HfKTe₂ (R3m) by GGA-PBEsol -> density of electronic states g(E) within roughly 0.4 eV on either side of the Fermi level 0.439 states/eV per atom